{"compound": "Na₂HfI₆", "space_group": "R-3, #148", "method": "vdW-DF", "hole effective mass mh* harmonically averaged over directions [mₑ]": 0.884}
{"compound": "L12 FePt₃", "space_group": "Pm-3m, #221", "system": "+3% uniaxial strain parallel to [110]", "method": "MEAM (force field)", "remark": "not the ground state", "lowest ω_opt(Γ) (< 0 if imaginary) [cm-1]": 111.1}
{"compound": "CsLiTe", "space_group": "P4/nmm, #129", "method": "DFT-HSE06", "theoretical direct band gap [eV]": 3.142}
{"compound": "SnCuGe", "space_group": "F-43m", "method": "DFT-PBEsol", "bulk modulus [GPa]": 83}
{"compound": "GeSi₆C", "space_group": "R3m, #160", "method": "DFT-HSE06", "theoretical band gap [eV]": 0.00}
{"compound": "HfSnO₄", "space_group": "Cmmm, #65", "system": "superlattice period 1 + 1", "method": "DFT-r2SCAN", "mean κ_lat (T = 300 K) [W/m-K]": 33.93, "average lattice thermal conductivity of the isotopically pure crystal at 300 K [W/m-K]": 34.60}
{"compound": "ZrWSn2Se8", "space_group": "C2/m", "method": "PET-MAD-S 1.6 (machine-learned potential)", "bulk modulus [GPa]": 33}
{"compound": "RuCu2Al", "space_group": "F-43m", "method": "vdW-DF-C09", "lowest ω_opt(Γ) (< 0 if imaginary) [cm-1]": 185.7}